Within HSE06 ΔSCF on r2SCAN+rVV10 geometries, a C atom (in C12H31AlN3; bonded to 2 H, N and C; C-N 1.51 Å, C-C 1.51 Å; one of 2 alike) of reacted Al(NEt2)3 (turned into C12H31AlN3 (with H from the slab, on O)) on (101)-oriented α-cristobalite SiO2 with a single-silanol surface concentration of 4.9 × 10¹⁴ cm⁻² (areal coverage of 0.61 per square nanometer) (remark: not checked against measurements; other products may be lower) is found to have a core-level C 1s binding-energy shift (relative to C bonded to 2 H, N and C in gaseous Al(NEt2)3) of 0.81 eV.